Simulation summary

reaction MoCpCl* → MoCl* + (Cp)* on Mo(110) by rev-vdW-DF2 (remark: this method puts whole depositions too far uphill) → surface reaction energy ΔE, each adsorbate in its own cell 0.32 eV
bare W(110), reaction MoCl5 → MoCl4* + Cl* at a full inhibitor layer of 1-hexene (bound by BuCHCH2 → C6H11* + ½ H2; 3.4 per nm²), less one molecule per cell,, 1.48 nm² cell by optB88-vdW//r²SCAN+rVV10 (remark: not checked against measurements; the inhibitors move aside, over an unknown barrier) → ΔE$_r$ for forming the adsorbed products from the non-interacting reactants -2.54 eV
surface reaction CH$_2$CH_ads → C$_2$H$_2$_ads + H_ads on single-crystal Ru(0001) by RPBE//rev-vdW-DF2 (remark: not checked against measurements) → surface reaction energy ΔE, each adsorbate in its own cell -0.44 eV
surface decomposition of SiBrI$_3$* to SiI$_3$* + Br* on the Si termination of tetragonal-phase MoSi$_2$(112) by optB88-vdW//rev-vdW-DF2 (remark: not checked against measurements) → surface reaction energy ΔE, each adsorbate in its own cell -1.60 eV
amorphous Si3N4 with 4.3 NH2 and 4.3 NH per nm², reaction N-H* + Ru(dmpd)2 → N-Ru(dmpd)* + Hdmpd (Ru(dmpd)2 = bis(2,4-dimethylpentadienyl)ruthenium) at a full inhibitor layer of acetic acid (bound by AcOH + NH2* → C2H3O2* + NH3; 4.3 per nm²), 1.16 nm² cell by rev-vdW-DF2//r²SCAN+rVV10 (remark: not checked against measurements; a spectator ligand has slipped on or left its metal; its edge-sharing tetrahedra may be unusually reactive; one patch of a glass that a learned potential made; the slab has a lower form) → ΔE$_r$ for forming the adsorbed products from the non-interacting reactants 2.43 eV
CH$_2$C(C)CH* → CH$_2$CC* + CH* on the N-terminated ε-TaN(10-11) surface by RPBE//rev-vdW-DF2 (remark: not checked against measurements) → surface reaction energy ΔE, each adsorbate in its own cell -1.45 eV
SiBCN (amorphous, 8 at% H, model formula Si$_{28}$B$_{24}$N$_{54}$C$_8$H$_{10}$), reaction Si-N + HF → Si-F + H-N of one molecule with one Si-N bond, one 1.8 Å bond picked for low TS energy and forming Si–N–Si angles of 100° and 107°, with 3 N and 1 C on the attacked Si and 3 Si on the leaving N by PBE0-D3(BJ) on r²SCAN+rVV10 geometries (remark: the same calculation in r2SCAN+rVV10 missed its lab check on reaction energies; the glass is a bond-switching model; this glass's gap and easiest reactions may be those of defects; the attacked bond doesn't fully break) → ΔE$_{rxn}$ (vs. free molecule + empty glass, negative = favourable) -0.86 eV
(110) face of silicon in which every outermost atom carries one hydrogen atom, reaction SiH4 → SiH3* + H* (opening one of the surface's Si-Si bonds), 1.25 nm² surface unit cell by r²SCAN+rVV10 (remark: not checked against measurements) → ΔE$_r$ for forming the adsorbed products from the non-interacting reactants 0.90 eV
amorphous SiO$_2$ with 4.1 OH/nm², reaction O-H* + (O)2Zr(NMe2)2* → (O)3Zr(NMe2)* + HNMe2 (later ligand exchange; following O-H* + Zr(NMe2)4 → O-Zr(NMe2)3* + HNMe2 and then O-H* + O-Zr(NMe2)3* → (O)2Zr(NMe2)2* + HNMe2; the grafted Zr is bonded to two O of the surface), surface cell area 1.45 nm² by HSE06-D3(BJ)//r²SCAN+rVV10 (remark: not checked against measurements; one patch of a glass that a learned potential made) → best-site reaction energy, products separated 0.20 eV
the reaction TaH2(Cp)* → TaH(Cp)* + H* on Si-terminated TaSi2(10-12) by optB88-vdW//rev-vdW-DF2 (remark: this method puts whole depositions too far uphill; the surface itself rearranges) → surface reaction energy ΔE, each adsorbate in its own cell -0.13 eV
reaction W(CH3C(CH2)(CH3)N)((CH3)3CN)* → W((CH3)3CN)* + CH3C(CH2)(CH3)N* on Si-terminated tetragonal WSi2(112) by rev-vdW-DF2 (remark: this method puts whole depositions too far uphill) → surface reaction energy ΔE, each adsorbate in its own cell 0.20 eV
surface reaction CH$_2$CHCCH_ads → CH$_2$CHCC_ads + H_ads on single-crystal Cu(111) by r²SCAN+rVV10//rev-vdW-DF2 (remark: not checked against measurements) → surface reaction energy ΔE, each adsorbate in its own cell 0.40 eV
non-crystalline SiCN hydrogenated to 21 at.% H (cell formula Si$_{46}$N$_{32}$C$_{26}$H$_{28}$), reaction Si-N + H2O → Si-OH + H-N of one molecule with one Si-N bond, lowest identified by screening such bonds by rev-vdW-DF2 on r²SCAN+rVV10 geometries (remark: the same calculation in r2SCAN+rVV10 missed its lab check on reaction energies; the glass is a bond-switching model; this glass's gap and easiest reactions may be those of defects) → ΔE$_{rxn}$ (vs. free molecule + empty glass, negative = favourable) -1.59 eV
reaction Ti(N(CH3)2)(Cp)* → Ti(Cp)* + N(CH3)2* on Si-terminated C49-TiSi2(021) (axes a < c < b) by optB88-vdW//rev-vdW-DF2 (remark: this method puts whole depositions too far uphill) → surface reaction energy ΔE, each adsorbate in its own cell -0.81 eV
amorphous HfO$_2$ with 6.7 OH/nm², reaction C6H6N* + H* → aniline at a full inhibitor layer of aniline (bound by aniline + OH* → C6H6N* + H2O; 4.2 per nm²), 1.19 nm² surface unit cell by HSE06-D3(BJ)//r²SCAN+rVV10 (remark: r2SCAN+rVV10 missed its lab check on layers' densities and losses; one patch of a glass that a learned potential made; other bonds change too) → reaction energy to the separated products 1.26 eV, byproduct desorption energy, E$_{des}$ 1.62 eV
organosilicate glass (SiCOH) with two methyl groups to three Si (modelled as Si27C18O45H54), reaction Si-O + NH3 → Si-NH2 + H-O of one molecule with one Si-O bond, at one 1.63 Å bond picked as typical, with the attacked Si bonded to 3 O and 1 C, and the leaving O to 2 Si at an angle of 148° to the bond by r²SCAN on r²SCAN+rVV10 geometries (remark: the same calculation in r2SCAN+rVV10 missed its lab check on reaction energies; the glass is a bond-switching model) → ΔE$_{rxn}$ (vs. free molecule + empty glass, negative = favourable) 0.81 eV
reaction MeCpH* → (MeCp)* + H* on Ir(111), MeCpH: 1-methylcyclopentadiene by rev-vdW-DF2 (remark: not checked against measurements) → surface reaction energy ΔE, each adsorbate in its own cell -0.37 eV
reaction Rh(EtCp)* + O* → Rh(cyclo[C(CHCH3)CHCHCHCH])* + OH* on Rh(211) by rev-vdW-DF2 (remark: this method puts whole depositions too far uphill) → surface reaction energy ΔE, each adsorbate in its own cell -0.46 eV
Al–Cl bond cleavage in Al(N(CH$_3$)$_2$)2Cl* to give Al(N(CH$_3$)$_2$)2* and Cl* on the Al-terminated (110) surface of Al$_3$Ta by optB88-vdW//rev-vdW-DF2 (remark: this method puts whole depositions too far uphill) → surface reaction energy ΔE, each adsorbate in its own cell 0.69 eV
the reaction Ni(tmeda)Cl2* → NiCl2* + tmeda* on Ni-terminated δ-Ni2Si(100) (axes b < a < c), tmeda: tetramethylethylenediamine by RPBE//rev-vdW-DF2 (remark: this method puts whole depositions too far uphill; may be bound too weakly, as this method favours another spin) → surface reaction energy ΔE, each adsorbate in its own cell -1.35 eV